Calculated properties

rhombohedral Zr3Tl2C2 in R-3m, rhombohedral, (0001) slab | DFT (r2SCAN) (remark: on (0001), next to Tl) | r2SCAN activation energy for H2O dissociation from the gas phase: 1.03 eV | DFT-r2SCAN reaction barrier for H2O dissociation from the adsorbed molecular precursor: 1.24 eV | r2SCAN transition-state energy for H2O dissociation: 1.03 eV | r2SCAN final-state (FS) energy of H2O split into neighbouring adsorbates: 0.45 eV
trigonal Nb2AuC in P-3m1, trigonal, (0001) slab | DFT (r2SCAN) (remark: on (0001), next to Au) | r2SCAN activation energy for H2O dissociation from the gas phase: 1.26 eV | DFT-r2SCAN reaction barrier for H2O dissociation from the adsorbed molecular precursor: 1.55 eV | r2SCAN transition-state energy for H2O dissociation: 1.26 eV | r2SCAN final-state (FS) energy of H2O split into neighbouring adsorbates: 0.79 eV
tetragonal TaNb2Bi in P4/nmm, tetragonal, (001) slab | DFT (r2SCAN) (remark: on (001), O next to Bi, H to Nb) | r2SCAN activation energy for H2O dissociation from the gas phase: 2.36 eV | DFT-r2SCAN reaction barrier for H2O dissociation from the adsorbed molecular precursor: 2.47 eV | r2SCAN transition-state energy for H2O dissociation: 2.36 eV | r2SCAN final-state (FS) energy of H2O split into neighbouring adsorbates: 1.75 eV
MnP-type iridium monosilicide, (011) slab | DFT (r2SCAN) (remark: on (011), with the saddle 0.53 eV below the gas) | r2SCAN activation energy for H2O dissociation from the gas phase: 0.00 eV
monoclinic CaY3Sb4S12 in Pm, monoclinic, (100) slab | DFT (r2SCAN) (remark: on the first side of (100), O next to Y, H to S and Y) | r2SCAN activation energy for H2O dissociation from the gas phase: 0.06 eV | DFT-r2SCAN reaction barrier for H2O dissociation from the adsorbed molecular precursor: 0.89 eV | r2SCAN transition-state energy for H2O dissociation: 0.06 eV
Ta3Au2C2 in P-3m1, (10-10) surface | DFT (r2SCAN) (remark: on (10−10), with the saddle 0.67 eV below the gas) | r2SCAN activation energy for H2O dissociation from the gas phase: 0.00 eV
Fe3Co14Ni6B6 in R-3m, (0001) surface | DFT (r2SCAN) (remark: on (0001), with the saddle 0.01 eV below the gas) | r2SCAN activation energy for H2O dissociation from the gas phase: 0.00 eV
monoclinic NdBi11SbOSe7 in Cm, monoclinic, (001) slab | DFT (r2SCAN) (remark: on the Se side of (001), with the saddle 0.71 eV below the gas) | r2SCAN activation energy for H2O dissociation from the gas phase: 0.00 eV
orthorhombic Ta3Nb4B4C4 in Immm, orthorhombic, (001) slab | DFT (r2SCAN) (remark: on (001), O next to Nb, H to C and Nb) | r2SCAN activation energy for H2O dissociation from the gas phase: 0.09 eV | DFT-r2SCAN reaction barrier for H2O dissociation from the adsorbed molecular precursor: 0.68 eV | r2SCAN transition-state energy for H2O dissociation: 0.09 eV
orthorhombic MgRh2IrGaGe in Pnma, orthorhombic, (001) slab | DFT (r2SCAN) (remark: on (001), with the saddle 0.20 eV below the gas) | r2SCAN activation energy for H2O dissociation from the gas phase: 0.00 eV
monoclinic Rh2Ir2Si3As in P2_1/c, monoclinic, (100) slab | DFT (r2SCAN) (remark: on (100), O next to As, H to Rh) | r2SCAN activation energy for H2O dissociation from the gas phase: 1.24 eV | DFT-r2SCAN reaction barrier for H2O dissociation from the adsorbed molecular precursor: 1.52 eV | r2SCAN transition-state energy for H2O dissociation: 1.24 eV | r2SCAN final-state (FS) energy of H2O split into neighbouring adsorbates: 0.12 eV
NaMnZnIn14As16 in C2, (10-1) surface | DFT (r2SCAN) (remark: on the NaZnIn3As4 side of (10−1), O next to Na and Zn, H to As) | r2SCAN activation energy for H2O dissociation from the gas phase: 0.07 eV | DFT-r2SCAN reaction barrier for H2O dissociation from the adsorbed molecular precursor: 0.87 eV | r2SCAN transition-state energy for H2O dissociation: 0.07 eV | r2SCAN final-state (FS) energy of H2O split into neighbouring adsorbates: -0.52 eV
rhombohedral Co2GeSi3 in R-3m, rhombohedral, (0001) slab | DFT (r2SCAN) (remark: on (0001), O next to Ge, H to Co) | r2SCAN activation energy for H2O dissociation from the gas phase: 0.80 eV | DFT-r2SCAN reaction barrier for H2O dissociation from the adsorbed molecular precursor: 0.93 eV | r2SCAN transition-state energy for H2O dissociation: 0.8 eV | r2SCAN final-state (FS) energy of H2O split into neighbouring adsorbates: 0.00 eV
rhombohedral Zr9Sn4C6 in R-3m, rhombohedral, (0001) slab | DFT (r2SCAN) (remark: on (0001), next to Sn) | r2SCAN activation energy for H2O dissociation from the gas phase: 0.40 eV | DFT-r2SCAN reaction barrier for H2O dissociation from the adsorbed molecular precursor: 0.58 eV | r2SCAN transition-state energy for H2O dissociation: 0.4 eV | r2SCAN final-state (FS) energy of H2O split into neighbouring adsorbates: -0.30 eV
orthorhombic Ta3Ga2B4 in Immm, orthorhombic, (001) slab | DFT (r2SCAN) (remark: on (001), with the saddle 0.09 eV below the gas) | r2SCAN activation energy for H2O dissociation from the gas phase: 0.00 eV
tetragonal Ti4MoCo3 in P4/mmm, tetragonal, (110) slab | DFT (r2SCAN) (remark: on (110), with the saddle 0.57 eV below the gas) | r2SCAN activation energy for H2O dissociation from the gas phase: 0.00 eV
CrB-type scandium monosilicide in Cmcm, orthorhombic, (010) slab | DFT (r2SCAN) (remark: on (010), with the saddle 0.26 eV below the gas) | r2SCAN activation energy for H2O dissociation from the gas phase: 0.00 eV
monoclinic CdIn35Bi35O in Pm, monoclinic, (001) slab | the study of a molecule's splitting in DFT (r2SCAN, on a path from the gas that only a learned potential relaxed) (remark: on the second side of (001)) | r2SCAN activation energy for H2O dissociation from the gas phase: 0.00 eV
orthorhombic Mg2In12Sn10PTe23 in Imm2, orthorhombic, (103) slab | DFT (r2SCAN) (remark: on the MgIn7Sn4PTe11 side of (103), with the saddle 0.37 eV below the gas) | r2SCAN activation energy for H2O dissociation from the gas phase: 0.00 eV
orthorhombic Ta2Nb4AuBi in Cmcm, orthorhombic, (010) slab | DFT (r2SCAN) (remark: on (010), next to Au) | r2SCAN activation energy for H2O dissociation from the gas phase: 1.70 eV | DFT-r2SCAN reaction barrier for H2O dissociation from the adsorbed molecular precursor: 1.90 eV | r2SCAN transition-state energy for H2O dissociation: 1.70 eV
Ta5Nb2Ge4C4 in P2/m, (001) surface | DFT (r2SCAN) (remark: on (001), next to Ge) | r2SCAN activation energy for H2O dissociation from the gas phase: 0.18 eV | DFT-r2SCAN reaction barrier for H2O dissociation from the adsorbed molecular precursor: 0.33 eV | r2SCAN transition-state energy for H2O dissociation: 0.18 eV | r2SCAN final-state (FS) energy of H2O split into neighbouring adsorbates: -0.64 eV
Hf6C2N5 in C2/m, (001) surface | DFT (r2SCAN) (remark: on (001), O next to Hf, H to Hf and N) | r2SCAN activation energy for H2O dissociation from the gas phase: 0.23 eV | DFT-r2SCAN reaction barrier for H2O dissociation from the adsorbed molecular precursor: 0.56 eV | r2SCAN transition-state energy for H2O dissociation: 0.23 eV
Sc6Rh8Hg3 in P4/mmm, (001) surface | DFT (r2SCAN) (remark: on (001), O nearest to Hg, H to Rh) | r2SCAN activation energy for H2O dissociation from the gas phase: 1.59 eV | DFT-r2SCAN reaction barrier for H2O dissociation from the adsorbed molecular precursor: 1.75 eV | r2SCAN transition-state energy for H2O dissociation: 1.59 eV
MoCoIr2 in Cmcm, (001) surface | DFT (r2SCAN) (remark: on (001), with the saddle 0.26 eV below the gas) | r2SCAN activation energy for H2O dissociation from the gas phase: 0.00 eV
WMo in Cmme, (001) surface | DFT (r2SCAN) (remark: on (001), with the saddle 0.32 eV below the gas) | r2SCAN activation energy for H2O dissociation from the gas phase: 0.00 eV
monoclinic Hf9Ti3Os8Pd8 in C2/m, monoclinic, (001) slab | DFT (r2SCAN) (remark: on (001), next to Pd) | r2SCAN activation energy for H2O dissociation from the gas phase: 0.56 eV | DFT-r2SCAN reaction barrier for H2O dissociation from the adsorbed molecular precursor: 0.99 eV | r2SCAN transition-state energy for H2O dissociation: 0.56 eV
tetragonal V2RuPd in P4/nmm, tetragonal, (001) slab | DFT (r2SCAN) (remark: on (001), next to Pd) | r2SCAN activation energy for H2O dissociation from the gas phase: 0.87 eV | DFT-r2SCAN reaction barrier for H2O dissociation from the adsorbed molecular precursor: 1.19 eV | r2SCAN transition-state energy for H2O dissociation: 0.87 eV
hexagonal CoNiP, (11-21) slab | DFT (r2SCAN) (remark: on the CoP side of (11−21), O next to Ni, H to Co and Ni) | r2SCAN activation energy for H2O dissociation from the gas phase: 0.02 eV | DFT-r2SCAN reaction barrier for H2O dissociation from the adsorbed molecular precursor: 0.82 eV | r2SCAN transition-state energy for H2O dissociation: 0.02 eV
rhombohedral CuNiO2 in R-3m, rhombohedral, (01-12) slab | DFT (r2SCAN) (remark: on (01−12), with the saddle 0.21 eV below the gas) | r2SCAN activation energy for H2O dissociation from the gas phase: 0.00 eV
tetragonal TiMo2Au in P4_2/mmc, tetragonal, (001) slab | DFT (r2SCAN) (remark: on (001), with the saddle 0.79 eV below the gas) | r2SCAN activation energy for H2O dissociation from the gas phase: 0.00 eV
trigonal Zn2P in P-3m1, trigonal, (10-11) slab | DFT (r2SCAN) (remark: on (10−11), O next to Zn, H to P) | r2SCAN activation energy for H2O dissociation from the gas phase: 0.28 eV | DFT-r2SCAN reaction barrier for H2O dissociation from the adsorbed molecular precursor: 0.79 eV | r2SCAN transition-state energy for H2O dissociation: 0.28 eV
monoclinic Sc5Se6S2 in P2_1, monoclinic, (001) slab | DFT (r2SCAN) (remark: on (001), with the saddle 0.46 eV below the gas) | r2SCAN activation energy for H2O dissociation from the gas phase: 0.00 eV